First-principles data

1. the reaction OH* → H* + O* on Rh(211): harmonic transition-state theory on RPBE//rev-vdW-DF2 log10 of the forward rate constant in s⁻¹ (200 °C) 3.3, log10 of the forward rate constant in s⁻¹ (300 °C) 5.0, log10 of the forward rate constant in s⁻¹ (400 °C) 6.2, log10 of the backward rate constant in s⁻¹ (300 °C, per site at unit coverages) 5.3
2. freestanding (100)-oriented monoclinic Hf₀.₅Zr₀.₅O₂ (P21/c) thin film with a thickness of 6 cation layers, Hf and Zr in alternate planes, with 4 H2O taken up on each face per 27 Å² cell: one-shot HSE06 on r²SCAN+rVV10 orbitals and geometries (remark: the same calculation in r2SCAN+rVV10 missed its lab check) surface energy (mean of both faces, relative to the crystal and free H2O at 0 K) -0.6 J/m2, energy change from the bare film (per H2O taken up, negative if favorable) -0.994 eV
3. the gas-phase reaction AlMe2Cl + HF → AlMe2F + HCl: transition-state theory on r²SCAN-D4//PBE0-D3(BJ) (remark: not checked against measurements; the saddle lies below the separated products; the reactants first form a complex; the barrier from the reactants' complex may be much higher; at the collision or kT/h limit) log10 of the rate per molecule in s⁻¹ under 100 Pa of the co-reactant (200 °C) 7.0, log10 of the rate per molecule in s⁻¹ under 100 Pa of the co-reactant (300 °C) 6.9
4. Ru in Fm-3m, Ga on Ru's site at the coherent twin boundary on (111): r²SCAN (remark: not checked against measurements; the reference site may not be converged) segregation energy (on the site nearest the fault plane, negative if bound) 0.141 eV, segregation energy (on the lowest site near the fault, negative if bound) -0.060 eV
5. H abstraction from adsorbed AlH₂(N(CH₃)₃), giving AlH(N(CH₃)₃)* + H*, on Al/Sc-terminated Al₃Sc(111): r²SCAN+rVV10//rev-vdW-DF2 (remark: the same calculation in rev-vdW-DF2 missed its lab check) activation barrier from the adsorbed reactant 0.34 eV
6. monoclinic HfO2 in P21/c, interstitial Mo, charge +2, spin 1, about Ci symmetry, nucleus: O with 1 Mo at 2.08 Å and 3 Hf at 2.10 to 2.22 Å, 2.08 Å from the atom with the most spin, mean of 2 alike: HSE06 (remark: the ground state is unsure) principal ¹⁷O hyperfine value (smallest in size) 1.03 MHz, principal ¹⁷O hyperfine value (middle in size) 3.93 MHz, principal ¹⁷O hyperfine value (largest in size) -7.98 MHz, core-polarization part of the isotropic ¹⁷O hyperfine coupling 2.35 MHz
7. the fcc Cu(111) / 7.5 O atoms per nm² / fcc Cu(111) junction, listed from the bottom up, close-packed rows parallel, the two leads aligned: r²SCAN (remark: an idealized interface) net Bader charge per area of the O -8.6 e/nm²
8. gas-phase ion-pair formation e⁻ + SnMe3Ph → SnMe3⁺ + Ph⁻ + e⁻: PBE0-D3(BJ)//ωB97X-D3(BJ) (remark: not checked against measurements) thermochemical threshold energy at 0 K 8.68 eV
9. adsorbate-free Pt(111), one impact of a neutral 14.3 eV Xe atom, incident at 45° from the normal, on a line that passes 1.72 Å from Pt at the top and 1.99 Å from Pt at the top, slab at 0 K: r²SCAN molecular dynamics (remark: not checked against measurements; one trajectory, not a mean) kinetic energy of the reflected Xe 8.90 eV, share of its energy that the reflected Xe keeps 62.2 %, exit angle of the reflected Xe (from the normal) 55 degrees, scattering angle of the reflected Xe (from its incident direction) 82 degrees
10. aqueous Nb-O scission with H₃PO₄ as the etching species (NbO(OH)₂-ONbO(OH)₂ cluster for Nb₂O₅), 3 further explicit waters, etchant at 1 mol/L, a path on which the metal first binds the new group: ωB97M-V/C-PCM//B3LYP-D4 (remark: this method missed its lab check; includes the metal's uptake of water; the metal may hold too few waters; forms with a further bridge, which can be much lower, were left out) Gibbs energy of the product complex relative to the separated reactants (25 °C) -6.1 kJ/mol
11. an isolated pair of neutral K and Ag atoms, lowest electronic state found, spin-unrestricted: scalar-relativistic r²SCAN expectation value of S² (1.2 Å apart) 0.00, expectation value of S² (1.3 Å apart) 0.00, expectation value of S² (1.4 Å apart) 0.00, expectation value of S² (1.5 Å apart) 0.00, expectation value of S² (1.6 Å apart) 0.00, expectation value of S² (1.8 Å apart) 0.00
12. the gas-phase reaction SiH3(NSi2H6) → SiH(NSi2H6) + H2, NSi2H6: disilylamido: transition-state theory on CCSD(T)//PBE0-D3(BJ) (remark: not checked against measurements) log10 of the high-pressure rate constant in s⁻¹ (200 °C) -15.0, log10 of the high-pressure rate constant in s⁻¹ (300 °C) -9.9, log10 of the high-pressure rate constant in s⁻¹ (400 °C) -6.3